Simulation summary

compound & space group & system & functional & remark & result \\
\hline
Hf2CrSi2 (100) surface & P4/mbm & slab thickness = 16.0 Å & hybrid DFT (HSE06) & - & net magnetic moment 0.49 μB/atom \\
NbGe (001) surface & P2_13 & slab thickness = 10.2 Å & DFT (LDA) & - & density of states within about 0.2 eV of the Fermi level 0.523 states/eV per atom \\
LaNiSb2 & P4/nmm & aluminum on the nickel site, doped with 12.5% aluminum & DFT (LDA) & - & density of states within about 0.4 eV of the Fermi level 0.583 states/eV per atom \\
hcp Co (0001) surface & - & slab thickness = 6.0 Å & DFT (r2SCAN) & - & net magnetic moment 1.85 μB/atom \\
Ga3PAs2 & Cmc21 & - & PBEsol+D3(BJ) & doubtful: it includes the strain energy of another functional's geometry & formation energy -0.28 eV/atom \\
Pt2NiAl3 & R3m & - & DFT (r2SCAN) & - & formation energy -0.71 eV/atom \\
Ag2TlAsS4 & I222 & (010) surface, 10.1 Å film & DFT-PBEsol & - & theoretical band gap 0.76 eV \\
MgCrO3 & R-3 & - & HSEsol & - & net magnetic moment 0.40 μB/atom \\
RhPdAs & - & (100) film, about 8 Å thick (on the ordered crystal's own axes), with Co for the outermost Rh & DFT-PBEsol & - & work function 4.69 eV \\
Y2NiZn & - & (110) slab, thickness of about 10 Å, with substitution of the outermost Y by Sc & hybrid DFT (HSE06) & - & work function 3.48 eV \\
Ti3Pd3GeSi2 & Imm2 & - & optPBE-vdW & - & median energy of the optical transitions 2.348 eV \\
PdAu9Ag2 & P4/mmm & platinum on the gold site (site 3 of 4), site fraction 1/36 & hybrid DFT (HSE06) & doubtful: it includes the strain energy of another functional's geometry & substitution energy 0.04 eV \\
KClF2 & R-3m & - & PET-MAD-S 1.6+D3(BJ) (machine-learned potential) & without LO-TO splitting & highest zone-center phonon frequency 449 cm-1 \\
Ba2Mn2As2O & C2/m & neutral interstitial hydrogen atom, simulation box of 28 atoms & MS0 & - & net spin moment of the cell 1.001 μB; largest spin moment on one atom 4.103 μB \\
MgAg3Zn3 & - & (0001) slab, about 9 Å thick, orientation given in the ordered crystal's axes, with mercury in place of the outermost silver & DFT-PBEsol & - & work function 4.37 eV \\
HfTa2N (100) surface & P4/nmm & slab thickness = 9.8 Å & DFT-PBEsol & - & theoretical band gap 0.00 eV \\